Simulation summary

r2SCAN+rVV10 predicts that a Ti atom (in I3Ti; bonded to 3 I, and to 2 O of the surface) of the adsorbed product of the step O-H* + TiI4 → O-TiI3* + HI on hydroxylated anatase TiO2(001), with 4.7 terminal OH per nm² (coverage 0.78 per nm²) (remark: the real surface's full reconstruction is left out; the product may have lower forms) has a shortest bond length Ti-I of 2.55 Å, a longest bond length Ti-I of 2.68 Å, a shortest bond length Ti-O (to the surface) of 1.82 Å, a longest bond length Ti-O (to the surface) of 2.08 Å and a height above the adsorbate-free surface's top heavy atom of 1.3 Å.